First-principles data

ordered TlIn0.5Ga0.5Br2 (P2/m, monoclinic)
functional: r2SCAN + SOC
valence-band spin-splitting energy: 0.00 meV
valence-band spin-splitting strength αv: 0.00 eV Å
CB spin splitting: 0.00 meV
spin-splitting coefficient αCB: 0.00 eV Å

Tl2SrCrCl6 (P-1)
functional: r2SCAN+U+rVV10
electron DOS effective mass: 3.1 m₀
effective density of states for electrons at T = 300 K: 1.4e+20 per cm³
ΔE to next CB (same spin): 0.70 eV
opposite-spin CB edge relative to the overall CB minimum: 0.67 eV
effective mass (holes): 2.9 m₀
density of states effective mass of holes: 4.4 m₀